First-principles data

With r2SCAN+SOC, we obtain for electron transport in rhombohedral tin disulfide (SnS$_2$) (space group R-3m) a Seebeck coefficient at 900 K (doping 1e+18 per cm³) of -673 μV/K, a Seebeck coefficient at 900 K (doping 1e+19 per cm³) of -475 μV/K, a Seebeck coefficient at 900 K (doping 1e+20 per cm³) of -279 μV/K and a Seebeck coefficient at 900 K (doping 1e+21 per cm³) of -104 μV/K.